Within HSE, a S–vacancy defect pair (S<sub>C</sub>–Vac<sub>Si</sub>) in 4H-SiC (4H polytype, charge -1, spin 1/2, on the hexagonal site of C and the quasi-cubic site of Si, about C1 symmetry, nucleus: C with 4 Si at 1.87 to 1.91 Å, 2.91 Å from the atom with the most spin) is found to have a smallest-magnitude principal value of the ¹³C hyperfine tensor of 13.1 MHz, a principal ¹³C hyperfine coupling constant of intermediate magnitude of 13.2 MHz, a ¹³C hyperfine principal value A<sub>zz</sub> (largest in magnitude) of 27.8 MHz and a core polarisation term of the ¹³C isotropic HFCC of -4.93 MHz. a Ga vacancy near the interface of SiO2 on the polar faces of GaN (0.6 Å into the GaN from interface 1, the Ga face, (0001), of GaN against SiO2, at a site bonded to 3 N + 1 O) was studied in HSE (remark: one site in one model; includes a wider rearrangement of the stack; not converged with the cell's size; this method missed its lab check), where its E(+3/+1) − E<sub>V</sub>, with E<sub>V</sub> of GaN equals 1.06 eV, its E<sub>c</sub> − E(+3/+1), GaN equals 2.15 eV, its thermodynamic charge-state transition energy (+3/+1) measured from the valence band top of amorphous SiO<sub>2</sub> equals 2.10 eV and its conduction band minimum of amorphous SiO<sub>2</sub> minus the (+3/+1) charge transition level equals 5.37 eV. A Tc-for-Sn substitution in rutile SnO<sub>2</sub> (charge +2, spin 1/2, about D2h symmetry, nucleus: O with 3 Sn at 2.04 to 2.07 Å, 5.67 Å from the atom with the most spin, mean of 4 alike) was studied in PBEsol on HSE06 geometries, where its ¹⁷O isotropic hyperfine coupling constant equals -1.22 MHz, its axial component of the ¹⁷O hyperfine tensor, (A∥ − A<sub>iso</sub>)/2 equals -0.35 MHz, its C<sub>Q</sub>(¹⁷O) equals 6.56 MHz and its integrated spin magnetization in the atom's Voronoi volume equals 0.002 electrons. Within ωB97X-D3(BJ), the insertion channel of the gas-phase GeH<sub>2</sub> + RhCl(CO)<sub>2</sub> reaction leading to Rh(GeH<sub>2</sub>Cl)(CO)<sub>2</sub> is found to have a first reactant's reacting Rh–Cl bond length of 2.24 angstrom, a Mayer bond order (MBO) of the reactive Rh–Cl bond in the first reactant of 0.84 and a Hirshfeld charge q_Rh in reactant 1 of 0.27 e. A Se–Zn defect pair (Se<sub>Si</sub>–Zn<sub>Si</sub>) in Si (charge +1, spin 1/2, about Cs symmetry, nucleus: Si with 1 Zn at 2.33 Å and 3 Si at 2.33 to 2.34 Å, 4.0 Å from the atom with the most spin) was studied in r²SCAN on HSE06 geometries (remark: probably depends on the cell's size; rough, as it's sensitive to the k-mesh; the isotropic part lacks core polarization), where its ²⁹Si isotropic hyperfine coupling constant equals 6.24 MHz and its ²⁹Si anisotropic HFCC A<sub>aniso</sub> (A∥ = A<sub>iso</sub> + 2A_aniso) equals -1.32 MHz. the gas-phase reaction ScCl<sub>3</sub> + PH<sub>3</sub> → Sc(PH<sub>2</sub>)Cl<sub>2</sub> + HCl was studied in collision-limit rate theory on r²SCAN-D4//ωB97X-D3(BJ) (remark: the same calculation in ωB97M-V missed its lab check on rates; no saddle was found, and the real rate may be far lower), where its log10 of an upper limit on the rate constant (cm³ molecule⁻¹ s⁻¹) at 100 °C in the high-pressure limit equals -30.3, its log10 of an upper limit on the rate constant (cm³ molecule⁻¹ s⁻¹) at 200 °C in the high-pressure limit equals -25.6, its log10 of an upper limit on the rate constant (cm³ molecule⁻¹ s⁻¹) at 300 °C in the high-pressure limit equals -22.5 and its log10 of an upper limit on the rate constant (cm³ molecule⁻¹ s⁻¹) at 400 °C in the high-pressure limit equals -20.3. a missing O atom near the interface of SiO<sub>2</sub> on a relaxed Si<sub>0.5</sub>Ge<sub>0.5</sub>(001) substrate (0.1 Å into the Si0.5Ge0.5 from interface 1, total charge 0, reaction: Si-Si + H2 → Si-H + H-Si) was studied in r²SCAN (remark: one path at one site in one model; the reactants have a lower arrangement; not checked against measurements), where its forward reaction barrier equals 1.45 eV and its reaction energy equals -0.28 eV. The etch step Br2(g) → Br (on 1 O) + Br (on 2 Zr), with the surface's O-Zr and Zr-O formed, and O-Zr and Zr-O parted (Br2 breaking its Br-Br bond) on clean m-ZrO<sub>2</sub>(001) (surface area of 1.07 nm² per cell) was studied in RPBE//r²SCAN+rVV10 (remark: not checked against measurements; a higher saddle may lie on the way; the saddle covers only a later part of the step; the saddle may be that of another motion; the surface is metastable, as it has a lower form), where its activation energy referenced to the starting configuration of the path equals 0.41 eV and its energy of the TS referenced to the separated reactants equals 0.10 eV. Within HSE06 on r²SCAN geometries, an O atom (bonded to 2 Ga and 1 Zn; 3.04 Å from the defect) at an O vacancy (charge 0; the missing O was bonded to 1 In, 2 Ga and 1 Zn; nearest metals Ga at 1.5 Å, Zn at 1.8 Å, In at 2.3 Å, Ga at 2.8 Å and Zn at 3.1 Å) in amorphous indium gallium zinc oxide with an atomic ratio of In:Ga:Zn = 1:4:1 (remark: such values missed their lab check; a learned potential made the glass) is found to have a ¹⁷O quadrupolar coupling constant C_Q of 5.52 MHz. Within RPBE//rev-vdW-DF2, NH adsorbed on Al-terminated D023-ZrAl3(110) (remark: the same calculation in rev-vdW-DF2 missed its lab check) is found to have a formation energy referenced to gas-phase NH<sub>3</sub> and H<sub>2</sub> of -0.60 eV. Within rev-vdW-DF2//r²SCAN+rVV10, the reaction In(CH3)3(g) → In(CH3)2* + CH3* (dissociative adsorption) at two atoms of one trimer (bare As and bare As) on bare InAs(111)B-(2×2) (A = 1.92 nm² per surface cell) (remark: not checked against measurements; other bonds change too) is found to have a ΔE<sub>rxn</sub> from the separated reactants to the product of -0.37 eV. Within r²SCAN + transition-state theory with a kT/h prefactor, an N vacancy near the interface of pseudomorphic Al0.5Ga0.5N on GaN(0001) (1.6 Å into the GaN from interface 1, the Ga face, (0001), of GaN against Al0.5Ga0.5N, total charge +2, reaction: H in the N vacancy → the vacancy + H on a nearby anion) (remark: one path at one site in one model; not checked against measurements) is found to have a log₁₀ of the forward reaction rate (s⁻¹) including zero-point energy at 125 °C of -16.1, a log₁₀ of the forward reaction rate (s⁻¹) including zero-point energy at 400 °C of -4.0, a log10(k<sub>rev</sub>/s⁻¹) with zero-point energy correction at 125 °C of 3.5 and a log10(k<sub>rev</sub>/s⁻¹) with zero-point energy correction at 400 °C of 7.6. A F–Zr defect pair (F<sub>O</sub>–Zr<sub>Y</sub>) in bixbyite Y<sub>2</sub>O<sub>3</sub> (most favourable atomic arrangement for each defect charge) was studied in DD-r²SCAN (remark: not checked against measurements), where its charge-state transition level (+/0) referenced to the VBM equals 5.58 eV, its pressure coefficient of the energy separation from the VBM up to the (+1/0) level equals 19 meV/GPa and its d[E<sub>C</sub> − ε(+1/0)]/dP equals 10 meV/GPa. An N atom (in a molecule with no bond to the surface; bonded to 2 H and N; accepting an H bond from O, donating an H bond to O) of intact adsorbed Me2NNH2 on α-cristobalite SiO<sub>2</sub>(101) slab with single (Q3) silanols at a coverage of 4.9 nm⁻² (coverage = 0.61/nm2) was studied in r²SCAN+rVV10, where its length of the N–H bond equals 1.02 angstrom, its nitrogen–nitrogen bond length equals 1.43 angstrom, its H-to-acceptor distance in the hydrogen bond received from oxygen equals 1.74 angstrom, its H···O hydrogen-bond length (as donor) equals 2.23 angstrom and its perpendicular height above the outermost heavy atom of the adsorbate-free substrate equals 1.5 angstrom. A surface Ga atom (bonded to 3 As, and to F of the adsorbate; 2.4 Å below the adsorbate-free surface's top heavy atom) beside reacted ClF3 (split into Cl (on As), F (on As) and 2 × F (on Ga)) on GaAs(110) (clean surface) (coverage = 0.74/nm2) was studied in r²SCAN+rVV10 (remark: other products may be lower), where its min. Ga-As bond distance equals 2.41 angstrom, its largest bonded Ga–As distance equals 2.45 angstrom and its Ga–F bond length to the adsorbate equals 1.94 angstrom. Within rev-vdW-DF2, N<sub>2</sub>O on Cl-precovered Ir(111) (7.8 Cl/nm²) (in-plane cell area 1.03 nm²) (remark: the search may have missed a lower arrangement of the layer) is found to have an intra-adsorbate N–N bond length of 1.14 angstrom and an intramolecular N–O bond length of the adsorbed species of 1.19 angstrom. A surface O atom (bonded to Ga, and to Ta of the adsorbate; 1.0 Å above the adsorbate-free surface's top heavy atom) beside reacted TaCl5 (split into Cl4Ta (on Ga and O) and Cl (on Ga)) on bare β-Ga2O3(010) (coverage 0.73 per nm²) was studied in r²SCAN on r²SCAN+rVV10 geometries (remark: the surface is metastable, as it has a lower form; other products may be lower), where its O Bader charge (ground state) equals -1.14 e and its Bader charge on core-ionised O, counting the hole's positive charge equals -0.70 e. A Si dangling bond (backed by three Si, a centre of the Pb family) with N in place of the Si near the interface of SiO<sub>2</sub> on strained Si<sub>0.75</sub>Ge<sub>0.25</sub>(110), lattice-matched in-plane to Si (located in Si<sub>0.75</sub>Ge<sub>0.25</sub>, interface 1 at a distance of 1.0 Å) was studied in HISS (remark: one site in one model; shallow levels aren't counted), where its sole stable charge state within the Si<sub>0.75</sub>Ge<sub>0.25</sub> band gap equals 0.00 e. Within GGA-PBEsol, Mn_4 cluster on the clean MgO(100) surface (without surface reaction) (remark: the same calculation in r2SCAN+rVV10 missed its lab check) is found to have an energy change on going from the flat-lying to the heaped or upright form of -0.32 eV. Within ωB97M-V//ωB97X-D3(BJ), the reactant complex of the gas-phase protolysis Rh(MeCp)(chd) + HCOOH → Rh(HCOO)(chd) + MeCpH (singlet; MeCpH: 1-methylcyclopentadiene, chd: 1,3-cyclohexadiene) (remark: not checked against measurements) is found to have a H(298 K) − ΣH(free reactants, 298 K) of -28.9 kJ mol⁻¹. Within rev-vdW-DF2, HCOOH(a) → COOH(a) + H(a) on the Rh(111) surface with a preadsorbed fluorine density of 9.9 atoms/nm² (in-plane cell area 1.01 nm²) (remark: this method missed its lab check on clean surfaces' barriers; the barrier may be too high, as the path starts above the reactants' lowest state; the clean surface's value is doubtful) is found to have a transition-state destabilisation relative to the clean surface, both energies referenced to the gas (positive = less stable) of -0.08 eV. Within rev-vdW-DF2 with spin-orbit coupling, a bilayer of GaSe-type Ga2SSe (Se-Ga-Ga-S from the bottom) on SnS2 in AbC AccA stacking (stacking listed bottom to top, anions in uppercase, layers strained to a common in-plane lattice constant) (remark: not checked against measurements) is found to have an E<sub>VBM</sub> relative to the top-surface vacuum level, at k = Γ + 0.25(K − Γ) of -6.225 eV, a share of the VBM partial charge density in layer 1 from the bottom of 9 %, a share of the VBM partial charge density in layer 2 from the bottom of 91 %, a conduction band minimum at M relative to the top vacuum level of -5.579 eV, a proportion of the conduction-band-edge state localised in layer 1 from the bottom of 96 % and a proportion of the conduction-band-edge state localised in layer 2 from the bottom of 4 %. neutral aqueous hydrolysis of Hf(OH)<sub>3</sub>–OHf(OH)<sub>3</sub> (a cluster mimicking HfO<sub>2</sub>) at the Hf–O bond (cluster-continuum, 1 added explicit waters, pure H2O, hydrolysis path) was studied in ωB97M-V/C-PCM//B3LYP-D4 (remark: this method missed its lab check; the change with temperature is unreliable; the metal has fewer neighbors than in many solids, so may react far more easily than its film; the metal may hold too few waters; ωB97M-V's barriers on metals are below measured ones; forms with a further bridge, which can be much lower, were left out), where its log10 k (Eyring, per bond, k in s⁻¹, 80 °C, pure water) equals 3.0 and its log10 k (Eyring, per bond, k in s⁻¹, 160 °C, pure water) equals 4.9. The reaction SnCl4(g) → SnCl3* + Cl* (dissociative adsorption) at the two atoms of one dimer (bare Ge and bare Ge) on otherwise Cl-saturated Ge(001)(2×1) (A = 2.56 nm² per surface cell) was studied in HSE06-D3(BJ)//r²SCAN+rVV10 (remark: not checked against measurements), where its adsorption energy before reaction (negative if bound) equals -0.87 eV and its ΔE<sub>rxn</sub> from the separated reactants to the product equals -2.07 eV. Within r²SCAN ΔSCF on r²SCAN+rVV10 geometries, a C atom (bonded to 2 H, O and C) of intact adsorbed EtOH on a-Si<sub>3</sub>N<sub>4</sub> whose surface holds 4.3 F and 4.3 NH per nm² (coverage = 0.86/nm2) (remark: its lab check passed, but had no case like this; one small patch, and a learned potential made the glass; the surface is metastable, as it has a lower form) is found to have a C 1s binding energy (referenced to the vacuum level of the adsorbate-free surface, calibrated to one measured line) of 292.21 eV. Within harmonic transition-state theory on rev-vdW-DF2, the reaction Ni(dmap)* → Ni* + dmap* on Ni(111) (dmap: 1-dimethylamino-2-propoxide) (remark: this method missed its lab check on barriers; no saddle, as the path falls straight to the products) is found to have a log10(k<sub>1</sub>/s⁻¹), forward step, T = 200 °C of 6.1, a log10(k<sub>1</sub>/s⁻¹), forward step, T = 300 °C of 7.0, a log10(k<sub>1</sub>/s⁻¹), forward step, T = 400 °C of 7.7 and a log10 k<sub>b</sub> (s⁻¹ per site, unit coverages) at 300 °C of 10.3. Within PBEsol on HSE06 geometries, a Mg–N defect pair (Mg<sub>In</sub>–N<sub>O</sub>) in c-In<sub>2</sub>O<sub>3</sub> (+1 charge state, spin-1/2, at the In site with 6 O neighbors at an average distance of 2.19 Å, near-C1 symmetry) is found to have a total indium spin population of 0.01 electrons, a total magnesium spin population of 0.01 electrons, a total nitrogen spin population of 0.61 electrons and a total oxygen spin population of 0.36 electrons. An ordered monolayer of the sulfonic acid C12H26O3S (R-SO3H → RSO3* + H*, R = dodecyl, H* on a surface anion) on bare rutile GeO<sub>2</sub>(110) (packing density 4.2 molecules/nm², 3 per supercell) was studied in rev-vdW-DF2 (remark: sensitive to the slab's thickness; not every molecule is bonded to the surface), where its no. of gauche bonds in tails equals 0 per cell, its average number of molecule–surface bonds equals 1.33 per molecule and its mean O_ads–Ge_surf bond length equals 2.00 angstrom. Mo migration by the vacancy mechanism in OsAl [Pm-3m] (starting from Mo on Os's site and a vacancy of Os, whose lowest pair has Mo moved to Al's site) was studied in r²SCAN, where its net Bader charge of the Mo atom in the transition state equals -0.10 e, its μ(Mo) at the transition state equals 0 μB, its V<sub>rel</sub> (saddle point) equals 5.7 Å3, its closest Mo-Os contact in the saddle-point configuration equals 2.56 angstrom and its closest Mo-Al contact in the saddle-point configuration equals 2.57 angstrom. Within r²SCAN+rVV10//rev-vdW-DF2, atomic F adsorbed on Ru(0001) precovered with 3.9 CN per nm² (1.02 nm² cell) (remark: the same calculation in rev-vdW-DF2 missed its lab check on clean surfaces) is found to have an E<sub>ads</sub> (negative if bound) of -3.88 eV and a ΔE<sub>ads</sub> relative to the clean surface (positive = weaker adsorption) of 0.34 eV. Within r²SCAN, a regular germanium-germanium bond near the interface of GeO<sub>2</sub> with (001) germanium (structural model 2) (0.0 Å into the Ge from interface 1, total charge 0, reaction: Ge-Ge + H2 → Ge-H + H-Ge) (remark: one path at one site in one model; only H's modes are counted; not checked against measurements) is found to have a ZPE correction to E<sub>a</sub>,fwd with ordinary hydrogen (protium) of -0.047 eV, a zero-point correction to the forward migration or reaction barrier for ²H of -0.033 eV, a ZPE correction to the reverse activation energy (H) of -0.072 eV, a zero-point correction to the reverse barrier with deuterium of -0.051 eV, a reaction-energy shift from zero-point motion for ¹H of 0.025 eV and a ΔZPE of reaction for D of 0.018 eV. A Ga atom (bonded to 4 O; 3.05 Å from the defect) at an O vacancy (charge +2; the missing O was bonded to 2 Ga and 1 Zn; nearest metals Ga at 3.0 Å, Zn at 3.0 Å, Ga at 3.0 Å, Ga at 3.0 Å and Ga at 3.7 Å) in amorphous Ga-Zn oxide (Ga:Zn = 1:1) was studied in r²SCAN (remark: such values missed their lab check; a learned potential made the glass; includes a lasting rearrangement of the glass; the sign means little, as η is near 1), where its ⁷¹Ga quadrupole coupling constant (C_Q) equals 24.6 MHz and its asymmetry parameter η of the electric field gradient tensor equals 0.90.